formula & symmetry & case & theory & remark & net magnetic moment μ [μB per atom] \\
\hline
Sr2CrTaO6 & P4/mbm, #127 & - & PBEsol+SOC & not the ground state & 0.29 \\
Mn5Pb2Al & I4/mmm, #139 & - & r²SCAN & - & 2.38 \\
VWFe4 & F-43m, #216 & - & WC & doubtful & 0.76 \\
Mn2CoS2O4 & Cm & +1.6% uniaxial strain along [010], other dimensions held & HSE06 & - & 0.69 \\